| formula | space group | system | theory | remark | result |
|---|---|---|---|---|---|
| MgC2O4 | P21/c, No. 14 | neutral point defect v(O) (3-fold site), 28-atom cell, from the pure elements | r2SCAN | - | formation energy 5.48 eV |
| Mo4TaS10 | Cm, No. 8 | two-dimensional crystal, 2 layers | r²SCAN+SOC | - | density of states within about 0.2 eV of the Fermi level 0.213 states/eV per atom |
| MoZnF6 | R-3, No. 148 | (11-20) slab, 7.8 Å film | r2SCAN | - | net magnetic moment 0.25 μB per atom |
| Ir5VNb2 | Amm2, No. 38 | - | r2SCAN | - | formation energy -0.62 eV per atom |
| SnCd2Pb4Te7 | Cm, No. 8 | point defect Sb(Pb) (site 2 of 4), 1 in 12 | HSE06 | - | calculated widest gap near the Fermi level 0.380 eV; calculated gap between filled and empty levels 0.000 eV |
| ordered Mg0.5Zn0.5S | Pna21, No. 33 | point defect Se(S) (site 2 of 2), 1 in 16 | r2SCAN | - | substitution energy 0.39 eV |
| Hf2ZrS4Se2 | C2 | sheet, 1 layer | LDA | - | electron affinity 5.44 eV |
| MoTiW2Te8 | P1, No. 1 | neutral point defect v(Te) (site 3 of 4), 24-atom cell | LDA | - | density of states within about 0.4 eV of the Fermi level 0.580 states/eV per atom |
| SbVS4 | P2/m | sheet, 2 layers | r²SCAN+rVV10 | - | work function 5.79 eV |
| LaRuFeSi2 | I-4m2 | Zr substituting for La, 1 in 5 | WC | doubtful: it includes the strain energy of another functional's geometry | substitution energy 0.62 eV |
| VPt3Zn2 | P4/mmm | (101) surface, 10.7 Å film | r²SCAN+SOC | - | density of states within about 0.2 eV of the Fermi level 0.529 states/eV per atom |
| BeCd4Te5 | I-4 | Se substituting for Te (next to 4 Cd), 1 in 20 | HSE06 | - | substitution energy -0.35 eV |
| TiSnS4 | P21/c | - | PET-MAD-S 1.6 (machine-learned potential) | - | formation energy -0.78 eV per atom |
| Pb4STeSe2 | P21/m | - | PBEsol | doubtful: the gap is so narrow that the bands may be inverted | mean electron effective mass 0.11 electron masses |
| BaSrAl4O8 | P-31m | neutral O vacancy (4-fold site), 42-atom cell | HLE17 | - | calculated widest gap near the Fermi level 4.071 eV; calculated gap between filled and empty levels 4.071 eV |
| ZrScTe | P4/nmm, No. 129 | (001) slab, 7.9 Å film | HSE06 | - | work function 2.69 eV |